- [Sc(C6H4O2)(OH)(H2O)3]⁰(aq), distorted octahedral, singlet, ligand bound by 2 phenolic O; ligand, in any protonation state: catecholate: B3LYP-D4/C-PCM with no outer waters highest harmonic wavenumber 3840 cm-1